Computed values

Task: estimate the PBEsol+D3(BJ) result for Zn6S5Se (P3m1).
Answer: calculated band gap 1.5 eV